DFT results

gaseous Pb(OH)⁻, triplet, anion of: hydroxolead
functional: ωB97X-D3(BJ)
r(Pb-O): 2.204 angstrom